Simulation summary

Crystal	Space group	Case	Functional	Remark	Result	observed
V<sub>2</sub>CrMo	P4/mmm	on the lattice of V2CrMn	MS-B86bl	-	magnetization M 0.00 μB per atom	-
C<sub>2</sub>N<sub>4</sub>O<sub>4</sub>Te<sub>3</sub>	C2/c	at 1.5 GPa	MN12-SX	-	computed min. direct gap 1.179 eV	-
Ge8SiC7	P3m1	+1.6% biaxial strain in the (0001) plane, other dimensions held	DFT-LDA	-	density of states within about 0.4 eV of the Fermi energy 0.240 states/eV per atom	-
TiWMn<sub>4</sub>	F-43m	-	MACE-MPA-0 (machine-learned potential)	without LO-TO splitting	highest optical phonon frequency at Γ 283 cm^-1	-
rock-salt RbF	Fm-3m	-	GGA-PBEsol	-	computed min. direct gap 5.768 eV	band gap = 10.3 eV (NaCl structure)
CoPt<sub>3</sub>Ni<sub>12</sub>	P4/mmm	-	GGA-PBEsol	-	E<sub>form</sub> -0.04 eV/atom	-
CuAgSiSSe<sub>2</sub>	P2<sub>1</sub>	-	PET-MAD-S 1.6+D3(BJ) (machine-learned potential)	-	V/N 20.9 Å3/atom	-
InGaMgO<sub>4</sub>	R3m	-	HSE06 hybrid DFT	-	computed band gap E<sub>g</sub> 3.75 eV	-
ordered Sn<sub>0.5</sub>Ge<sub>0.5</sub>Pb<sub>4</sub>	Imm2	-	revTPSS	-	density of states within about 0.2 eV of the Fermi energy 0.248 states/eV per atom	-
Ag<sub>2</sub>MgCl<sub>2</sub>Br<sub>2</sub>	Cmmm	-	GGA-PBEsol	-	B<sub>0</sub> 36 GPa	-
Pb<sub>2</sub>H<sub>4</sub>O<sub>2</sub>SSe	Pc	-	optB88-vdW	doubtful: it includes the strain energy of another functional's geometry	E<sub>form</sub> -0.33 eV/atom	-
La<sub>6</sub>BiSbSe<sub>6</sub>	Cm	-	GGA-PBEsol	-	harmonic average of the effective mass of holes over crystal directions 0.389 m_0	-
CuSnO<sub>3</sub>	R-3	-	GGA-PBEsol	-	magnetization M 0.20 μB per atom	-
Al<sub>2</sub>Ti<sub>2</sub>O<sub>7</sub>	C2/m	-	SCAN	doubtful: it includes the strain energy of another functional's geometry	E<sub>form</sub> -3.26 eV/atom	-
ordered In<sub>0.75</sub>Al<sub>0.25</sub>P<sub>0.5</sub>Sb<sub>0.5</sub>	P3m1	+1% biaxial strain in the (10-10) plane	PET-OMAD-S (machine-learned potential)	-	strain energy 1.507 meV/atom; avg. in-plane stress (+ = tension) 0.871 GPa	-
PtSSe	P3m1	at 3 GPa	r²SCAN+D3(BJ)	-	lattice parameter a 3.637 angstrom; c 19.14 angstrom; D<sub>calc</sub> 9.273 g/cm3; average nearest-neighbor distance ⟨d<sub>NN</sub>⟩ 2.438 angstrom; smallest first-neighbour distance of selenium 2.476 angstrom; distance from selenium to the furthest atom in its first coordination sphere 2.484 angstrom	-
SnGeO4	I-4	-	r2SCAN meta-GGA	-	V/N 18.9 Å3/atom	-
ordered Ga<sub>0.875</sub>Al<sub>0.125</sub>N	Cm	at 4 GPa	r2SCAN meta-GGA	-	harmonic average of the effective mass of holes over crystal directions 0.583 m_0	-
Kr	Fm-3m	at 4 GPa	DFT-LDA	-	arithmetic mean of the Voigt and Reuss shear moduli 11.60 GPa; Hill Young's modulus E<sub>H</sub> 30.68 GPa; stiffness matrix element C11 37.28 GPa; stiffness matrix element C12 24.51 GPa; stiffness matrix element C44 17.29 GPa	-
Fe<sub>3</sub>Co<sub>2</sub>	P-3m1	-1.5% biaxial strain in the (0001) plane	MEAM (force field)	-	strain energy 7.046 meV/atom; avg. in-plane stress (+ = tension) -5.898 GPa	-
K<sub>2</sub>NaYCl<sub>6</sub>	R-3	+1.5% biaxial strain in the (0001) plane	r2SCAN meta-GGA	-	V/N 29.2 Å3/atom	-
PbSi6CGe6	Cm	+0.5% biaxial strain in the (001) plane	r2SCAN meta-GGA	-	distance from silicon to the furthest atom in its first coordination sphere 2.444 angstrom; strain along the (001) plane normal -0.189 %	-
Bi<sub>2</sub>S<sub>2</sub>Te	R3m	-	DD-r²SCANH	-	computed band gap E<sub>g</sub> 0.92 eV	-
ordered Sr<sub>0.25</sub>Ca<sub>0.75</sub>S	Cmmm	-	GGA-PBEsol	-	E<sub>form</sub> -2.21 eV/atom	-
Hg5S2Te3	I-4m2	+1.12% shear strain between [001] and [110]	PET-OMat-S (machine-learned potential)	-	strain energy 0.225 meV/atom; shearing stress 0.194 GPa	-
Fe6GaGe	P-6m2	-2% biaxial strain in the (0001) plane	WC	-	density of states within about 0.2 eV of the Fermi energy 0.680 states/eV per atom; spin polarization around the Fermi energy -13.05 %; highest spin magnetic moment among all atomic sites 2.171 μB	-
Mg<sub>3</sub>TeSe<sub>2</sub>	Immm	-	SevenNet-l3i5 (machine-learned potential)	without LO-TO splitting	highest optical phonon frequency at Γ 221 cm^-1	-
C<sub>10</sub>H<sub>10</sub>Cl<sub>2</sub>HgN<sub>6</sub>O<sub>2</sub>	P-1	at 3 GPa	rVV10	-	harmonic average of the effective mass of holes over crystal directions 1.579 m_0	-
Cd<sub>6</sub>HgS<sub>7</sub>	R3m	-	Stillinger-Weber (force field)	-	stiffness matrix element C44 35.68 GPa; VRH Poisson's ratio 0.242; longitudinal wave velocity of the polycrystalline aggregate 4.657 km s⁻¹; transverse acoustic velocity v<sub>T</sub> in polycrystalline form 2.717 km s⁻¹; Debye temperature Θ<sub>D</sub> from the average sound velocity 307.4 K	-
AgCO<sub>3</sub>	R-3c	+1% biaxial strain in the (0001) plane	GGA-PBEsol	-	computed band gap E<sub>g</sub> 0.00 eV	-
Ba<sub>2</sub>MnTeO<sub>6</sub>	P4/mmm	-	GGA-PBEsol	-	computed band gap E<sub>g</sub> 0.00 eV	-
ordered ZnSe<sub>0.125</sub>Te<sub>0.875</sub>	Pmm2	+1.2% shear strain between [100] and [001]	r2SCAN meta-GGA	-	absorption edge at α = 10 μm⁻¹ 2.829 eV; R at 589 nm 26.78 %; index of refraction at 589 nm 3.139; index of refraction at 193 nm 1.760	-